Formula & Symmetry & Functional & Result & experimental value \\
\hline
monoclinic Y4Bi8Ta3WO28 & P2/m, monoclinic & r²SCAN & cell volume per atom 14 A^3/atom & - \\
orthorhombic Ba3VAs3O & Pnma, orthorhombic & r²SCAN+rVV10 & formation energy from the elements -1.6 eV per atom & - \\
zinc-blende GaAs & F-43m & r²SCANh & calculated smallest direct band-gap energy E_g,dir 1.49 eV; calculated SOC-corrected band gap 1.38 eV; ρ_calc 5.31 g/cc; ΔE vs. competing phases -482 meV per atom & band gap 1.43 eV (zincblende), band gap 1.43 eV (bulk), density 5.317 g/cm³ (zincblende, 300 K) \\
triclinic Ca4TiN4 & P-1, triclinic & r²SCAN & magnetization M 0.0 μB per atom & - \\